First-principles data

[ωB97X-D3(BJ)] gaseous LuMe2⁻, singlet, anion of: dimethyllutetium: net Hirshfeld charge on the Lu atom = -0.10 e, net Hirshfeld charge of each methyl (CH3) ligand = -0.45 e
[ωB97X-D3(BJ)] gaseous LuF⁺, doublet, cation of: lutetium monofluoride: net Hirshfeld charge on the Lu atom = 1.26 e, net Hirshfeld charge on the F atom = -0.26 e, Lu Hirshfeld spin population = 0.99, F Hirshfeld spin population = 0.01
[ωB97X-D3(BJ)] gaseous Lu(OH), name: hydroxolutetium: net Hirshfeld charge on the Lu atom = 0.28 e, hydroxo ligand Hirshfeld charge q(OH) = -0.28 e
[ωB97X-D3(BJ)] gaseous LuF, name: lutetium monofluoride: net Hirshfeld charge on the Lu atom = 0.35 e, net Hirshfeld charge on the F atom = -0.35 e
[ωB97X-D3(BJ)] gaseous LuCl3⁻, doublet, anion of: lutetium trichloride: net Hirshfeld charge on the Lu atom = 0.17 e, q_Hirshfeld per Cl atom = -0.39 e, Lu Hirshfeld spin population = 0.92, Hirshfeld spin on each Cl = 0.03
[ωB97X-D3(BJ)] gaseous LuBr, name: lutetium monobromide: net Hirshfeld charge on the Lu atom = 0.29 e, net Hirshfeld charge on the Br atom = -0.29 e
[ωB97X-D3(BJ)] gaseous LuMe, name: methyllutetium: net Hirshfeld charge on the Lu atom = 0.32 e, q_Hirshfeld(CH₃) = -0.32 e